Calculations on Ca2PtGe (Amm2) with HSE06 yield a calculated bandgap energy of 0.00 eV.